Simulation summary

## yttrium rhodium antimonide (Y4RhSb) [P21/m, monoclinic]
r²SCAN results
interband part of Im ε(ω) at a photon energy of 3 eV: 12
interband part of Im ε(ω) at a photon energy of 5 eV: 7.5